Compound & Symmetry & System & Functional & Remark & Result & observed \\
\hline
W4Se5Te3 & P3m1 & - & HSEsol & - & theoretical band gap 0.88 eV & - \\
A15 AuZr3 & Pm-3n & - & PBEsol+SOC & - & density of states within about 0.2 eV of the Fermi level 1.067 states/eV per atom & - \\
K4IBrCl2F4 & Amm2 & under biaxial strain of -4.5% in the (001) plane, other dimensions fixed & PET-OMAD-S (machine-learned potential) & - & energy relative to the unstrained cell 16.70 meV/atom; mean in-plane stress, positive in tension -2.916 GPa & - \\
chalcopyrite-type zinc germanium phosphide & - & biaxial ε_∥ = -0.5%, (110) plane & PBEsol & doubtful & mean electronic relative permittivity 12.21; long-wavelength refractive index (mean over directions) 3.495 & unstrained ZnGeP2 (chalcopyrite, I-42d): electronic permittivity = 10.07, refractive index = 3.09 \\
HgHfI6 & R-3 & - & r²SCAN & - & energy of formation -0.89 eV/atom & - \\
lutetium(III) selenide & R-3c & - & HSE06 & - & theoretical band gap 2.89 eV & - \\
ZnBeS2 & Pmc2_1 & - & GLLB-SC & doubtful & mean electron mass 0.40 m_e & - \\
Ga4Mn & Im-3m & - & MVS & - & net moment 0.00 μB/atom & - \\
In3Pd2 & P-3m1 & - & PBEsol & - & density of states within about 0.2 eV of the Fermi level 0.286 states/eV per atom & - \\
Pd4SrO8 & R-3m & - & PBEsol+DMFT & - & largest lasting moment of a d shell in the paramagnet 1.527 μB; largest instantaneous moment of a d shell 1.648 μB & - \\
CrAsS4 & C2/m & - & HSE06 & - & density of states within about 0.2 eV of the Fermi level 0.194 states/eV per atom; spin polarisation near the Fermi level 49.80 %; largest spin moment on one atom 2.834 μB & - \\
TiCu4Te4 & I-42m & at 2 GPa & TASK & - & theoretical smallest direct gap 1.495 eV & - \\